DFT results

Formula, Case, Functional, Remark, BDE(0 K) [eV]
gas-phase dissociation TaCl4(dmae) → TaCl3(dmae) + Cl, dmae: 2-dimethylaminoethoxo, B2GP-PLYP-D3(BJ)//ωB97X-D3(BJ), not checked against measurements, 4.04
gas-phase dissociation GaMe(nPr) → GaMe + nPr, -, r2SCAN-D4//ωB97X-D3(BJ), not checked against measurements, 1.23
the gas-phase dissociation SbCl2(SH) → SbCl(SH) + Cl, -, PBE0-D3(BJ)//ωB97X-D3(BJ), not checked against measurements, 3.34
the gas-phase dissociation Mo(C2H4)(CO)4 → Mo(C2H4)(CO)3 + CO, -, B2GP-PLYP-D3(BJ)//ωB97X-D3(BJ), not checked against measurements, 1.69
gas-phase dissociation GeCl(NMe2)2 → Ge(NMe2)2 + Cl, -, B2GP-PLYP-D3(BJ)//ωB97X-D3(BJ), not checked against measurements, 2.20
separation of gas-phase Lu(OH) into neutral Lu and OH fragments, -, PBE0-D3(BJ)//ωB97X-D3(BJ), not checked against measurements; an atom's spin-orbit lowering may be too small, 5.84
the gas-phase dissociation SiH(SiH3)2 → Si(SiH3)2 + H, -, r2SCAN-D4//ωB97X-D3(BJ), not checked against measurements, 3.29
B(OH) + H channel of gas-phase BH(OH) dissociation, -, ωB97M-V//ωB97X-D3(BJ), not checked against measurements, 2.22
ZrCl + H channel of gas-phase ZrHCl dissociation, -, ωB97M-V//ωB97X-D3(BJ), not checked against measurements; a ground state's spin is unsure, 3.13
gas-phase dissociation AlMe3(OMe2) → AlMe2(OMe2) + CH3, -, CCSD(T)//ωB97X-D3(BJ), not checked against measurements, 3.68
HfClI + Cl channel of gas-phase HfCl2I dissociation, -, r2SCAN-D4//ωB97X-D3(BJ), not checked against measurements, 5.42
gas-phase dissociation Fe(acac)2 → Fe(acac) + acac, acac: acetylacetonato, r2SCAN-D4//ωB97X-D3(BJ), not checked against measurements; a ground state's spin is unsure, 4.91
gas-phase dissociation Sn(OH)(acac) → Sn(OH) + acac, acac: acetylacetonato, r2SCAN-D4//ωB97X-D3(BJ), not checked against measurements, 3.89
the gas-phase dissociation RuF(CO) → RuF + CO, -, ωB97M-V//ωB97X-D3(BJ), "not checked against measurements; unsure, as CCSD(T) disagrees", 1.67
cleavage of the SiH(OH)2–OH bond in gas-phase SiH(OH)3, -, CCSD(T)//ωB97X-D3(BJ), not checked against measurements, 5.84
the gas-phase dissociation WCl5(C2H4) → WCl5 + C2H4, -, PBE0-D3(BJ)//ωB97X-D3(BJ), not checked against measurements, 0.36
gas-phase dissociation iPrNH2 → (CH3)2CNH2 + H, parent molecule: isopropylamine, PBE0-D3(BJ)//ωB97X-D3(BJ), not checked against measurements, 3.61
gas-phase dissociation PMe2(NHtBu) → PMe(NHtBu) + CH3, -, r2SCAN-D4//ωB97X-D3(BJ), not checked against measurements, 2.65
the gas-phase dissociation MoO2(NEtMe) → MoO(NEtMe) + O, -, PBE0-D3(BJ)//ωB97X-D3(BJ), not checked against measurements, 6.41
the gas-phase dissociation SiHClBr → SiHCl + Br, -, r2SCAN-D4//ωB97X-D3(BJ), not checked against measurements, 3.02
cleavage of the RhH(PF3)–PF3 bond in gas-phase RhH(PF3)2, -, B2GP-PLYP-D3(BJ)//ωB97X-D3(BJ), not checked against measurements, 1.62
PbH2 + H channel of gas-phase PbH3 dissociation, -, ωB97M-V//ωB97X-D3(BJ), not checked against measurements, 1.37
the gas-phase dissociation WCl6 → WCl5 + Cl, -, ωB97M-V//ωB97X-D3(BJ), not checked against measurements, 1.86
IrCl3 + F channel of gas-phase IrFCl3 dissociation, -, PBE0-D3(BJ)//ωB97X-D3(BJ), not checked against measurements, 3.16